Compound	System	Functional	Remark	Initial-state O 1s binding-energy shift (relative to its element's mean in the defect-free film) [eV]	Initial-state O 1s binding-energy shift (relative to the same atom without the defect) [eV]
amorphous In-Ga-Zn oxide (In:Ga:Zn = 2:3:1)	O atom (of a hydroxyl; neighbours Zn at 2.23 Å (which has 5 O), Ga at 2.32 Å (5 O), In at 2.39 Å (6 O), In at 2.45 Å (6 O); H at 0.971 Å; 0.97 Å from the defect) at an O vacancy holding two H (charge +2; as one H on metal and a hydroxyl; the missing O was bonded to 1 In and 2 Ga; nearest metals Ga at 1.9 Å, In at 2.1 Å, Ga at 2.5 Å, In at 3.1 Å and Ga at 3.5 Å)	r2SCAN	not checked against measurements; a learned potential made the glass; without the cell's charged background, about 0.2 eV higher per unit of positive charge; with the core hole its sign may differ	0.85	1.60